amorphous Ga-Zn oxide (Ga:Zn = 5:1), O atom (bonded to 2 Ga and 1 Zn; 3.37 Å from the defect) at interstitial H (charge +1; as a hydroxyl; nearest metals Ga at 2.4 Å, Ga at 2.4 Å, Ga at 2.8 Å, Zn at 2.9 Å and Ga at 3.0 Å); r²SCAN (remark: such values missed their lab check; a learned potential made the glass); nuclear quadrupole coupling constant C_Q of ¹⁷O 5.16 MHz; electric-field-gradient (EFG) asymmetry η 0.44
ZnF2(101), reaction Zn* + 2 F* + 2 SiCl4(g) → Zn vacancy + ZnCl2(g) + 2 SiFCl3(g) at a top Zn atom (originally bonded to 5 F), 1.32 nm² cell; RPBE//r2SCAN+rVV10 (remark: r2SCAN+rVV10 missed its lab check on which materials etch); overall reaction energy per removed atom -0.09 eV